Simulation summary

According to GGA-PBEsol, AlScGaN3 [I4mm] has a cell volume per atom of 9.7 Å3/atom.
At the PET-OMat-S+D3(BJ) (machine-learned potential) level, InAlAsBi [Cm] shows a cell volume per atom of 30.3 Å3/atom.
At the GGA-PBE level, a (001) slab of Ta3Ge2Si4 [C2] (film thickness 13.3 Å) shows an average distance from each atom to its closest neighbor of 2.602 angstrom, a film thickness (nucleus to nucleus) of 11.66 angstrom and a min. internuclear distance of 2.523 angstrom.
According to LDA, WMo3Te2S6 [Pm] has a reciprocal of the direction-averaged inverse hole effective mass of 0.963 m₀.
At the r²SCAN level, a neutral tungsten monovacancy (VW) in W2MoSi6 [C222] (36-atom host supercell, chemical potentials taken from the elemental phases) shows an E_form of 2.48 eV.
According to r²SCAN, a (100) slab of W3Mo2 [C2/m] (film thickness 12.8 Å) has a density of electronic states g(E) within roughly 0.2 eV on either side of the Fermi level of 0.676 states/eV per atom.
According to PBE+D3, a (11-20) slab of 2H-GaAs (film thickness 6.0 Å) has a CBM depth below vacuum of 4.29 eV. When GaAs (F-43m) is measured, the electron affinity is 4.07 eV (300 K).
At the GGA-PBE level, a (110) slab of Co2Cu [I4/mmm] (film thickness 3.6 Å) shows a density of electronic states g(E) within roughly 0.2 eV on either side of the Fermi level of 1.339 states/eV per atom, a spin polarization P close to the Fermi level of -77.34 % and a largest atomic spin magnetic moment of 1.819 Bohr magnetons.
According to MACE-MPA-0 (machine-learned potential), Al2InGaN2As2 [Cmm2] (remark: doubtful: it relaxed to a cell whose proportions differ from the given one's by over 8%) has an E_form of -0.38 eV per atom.
According to non-SCC DFTB+LJ (tight binding), rhombohedral MoS2 has a conduction-band effective mass of 0.89 m₀. As measured, MoS2 (P63/mmc) has an electron mass of 0.85 m_e (approximate, electron-doped surface layer, density of order 1e13 cm-2, ARPES).
At the PET-OMat-S (machine-learned potential) level, a neutral selenium monovacancy (VSe) (next to 3 Nb) in NbWSe4 [P-6m2] (24-atom host supercell, chemical potentials taken from the elemental phases) (remark: doubtful: it includes the strain energy of another functional's geometry) shows an E_form of 2.25 eV.
According to revPBE, a neutral phosphorus monovacancy (VP) (next to 4 Al) in GaAl4P5 [I-4] (30-site supercell) has a total spin magnetic moment of the cell of 1 Bohr magnetons and a largest atomic spin magnetic moment of 0.044 Bohr magnetons.
At the GGA-PBEsol level, a (0001) slab of A-type Lu2O3 [P-3m1] (film thickness 11.4 Å) shows an ionization energy of 6.46 eV.
According to GGA-PBEsol, a (010) slab of SnPb2SiCGe3 [Amm2] (film thickness 16.6 Å) has a density of electronic states g(E) within roughly 0.2 eV on either side of the Fermi level of 0.301 states/eV per atom.
At the LDA level, PtNi2CuAl6 [P3m1] shows a density of electronic states g(E) within roughly 0.4 eV on either side of the Fermi level of 0.226 states/eV per atom.
According to GGA-PBEsol, a (110) slab of fluorite-type CoSi2 (film thickness 15.0 Å) has a surface energy γ of 1.98 J m-2.